First-principles data

With DD-RSH-CAM, we obtain for Cr_i in C-type dysprosium oxide (remark: further charges may be stable) a zero-phonon line (ZPL) for hole capture at q = +2 of 3.99 eV, a relaxation energy for hole capture in charge state +2 of 2.10 eV, an average phonon energy for hole capture in charge state +2 of 52 meV, a lower bound on the HR factor for hole capture at charge +2 of 40.8, a classical hole capture barrier from the configuration coordinate diagram (initial charge +2) of 0.43 eV and a peak emission energy E_em for hole capture at charge +2 (if radiative) of 1.89 eV. Calculations on the (102) surface of barium nitridoborate (Ba3B2N4) (space group P2_12_12_1, orthorhombic) (outermost layer a half-occupied layer of N, subsurface a half-occupied layer of Ba, a half-occupied layer of N and N) with r2SCAN meta-GGA yield a computed surface band gap of 2.07 eV. With HSE06 hybrid DFT, we obtain for Si on Hf's site next to Y on Hf's site in monoclinic HfO2 (space group P21/c) (remark: the host may rearrange around Si_Hf–Y_Hf(+1)) a transition level ε(+2/+1) measured from the VBM of 0.20 eV, a transition level ε(+2/+1) measured down from the CBM of 5.48 eV, a transition level ε(+1/0) measured from the VBM of 0.34 eV and a transition level ε(+1/0) measured down from the CBM of 5.34 eV. With r2SCAN meta-GGA, we obtain for the (0001) surface of Ga2Hf5N3 (space group R-3m, rhombohedral) (outermost layer Ga, subsurface Hf and N) a work function of 4.2 eV. Calculations on V_F in BaZr2F10 (space group C2/c, monoclinic) (Wyckoff site 8f, x = 0.15, y = 0.21, z = 0.07, optimal growth conditions for forming this defect) with r2SCAN with HSE06 band edges yield a formation energy with the Fermi level at midgap of -2.08 eV. With HSE06 hybrid DFT, we obtain for the (101) surface of La2MoO6 (space group I-42m, tetragonal) (outermost layer La, subsurface O, from the bulk band edges) an ionization potential of 6.7 eV. With HSE06 hybrid DFT, we obtain for Ga_Mg in magnesium oxide (MgO) a metastable transition level ε(+1/0) measured from the VBM of 5.91 eV, a metastable transition level ε(+1/0) measured down from the CBM of 0.63 eV, a metastable transition level ε(0/-1) measured from the VBM of 5.45 eV and a metastable transition level ε(0/-1) measured down from the CBM of 1.09 eV. Calculations on the (001) surface of MgAu4Al (space group C2/m) (ending in half a plane of Al over Au) with r2SCAN meta-GGA yield a mean tensile surface stress (τ_11 + τ_22)/2 of 1.1 N/m.